Simulation summary

## Na₂Li₃SbO₅ (space group No. 8)
HSE results
energy of mixing from Li5SbO5 and Na5SbO5 in the C2/m structure: 60.99 meV/atom